Rh (Fm-3m), (111) cleavage through a layer of substitutional Li on Rh sites, Li areal density 4.0 nm⁻², i.e. 1 per 4 in-plane primitive cells, uncharged cell, interlayer spacing 2.19 Å at the cut by RPBE on rescaled r2SCAN geometries (remark: the same calculation in r2SCAN missed its lab check; may be of another magnetic state) => segregation energy per Li atom from the bulk to the relaxed fracture surface (negative for an embrittler) -0.31 eV, relaxed (W<sub>sep</sub> − W<sub>sep</sub>,pure)/W<sub>sep</sub>,pure -5.3 %